According to r2SCAN, a (001)-oriented cesium chromate surface in #62 (outermost layer Cs, subsurface 2 O) has a shift of the outer Cs atoms toward the vacuum, relative to the slab midplane of -0.10 Å. According to r2SCAN, the (10-11) surface of Y6IrO12 in R-3 (ending in O over O and Y) has a shift of the outer O atoms toward the vacuum, relative to the slab midplane of -0.11 Å. At the r2SCAN level, a (102̄)-oriented yttrium pentaphosphide surface in #11 (outermost layer half a plane of P, subsurface YP₂) shows a shift of the outer P atoms toward the vacuum, relative to the slab midplane of 0.02 Å. At the r2SCAN+rVV10 level, a (112̄0)-oriented ordered Mg₀.₅Hg₀.₅Se surface in #160 (outermost layer MgHgSe₂, subsurface MgHgSe₂) shows a shift of the outer Hg atoms toward the vacuum, relative to the slab midplane of -0.51 Å and a shift of the outer Mg atoms toward the vacuum, relative to the slab midplane of -0.55 Å.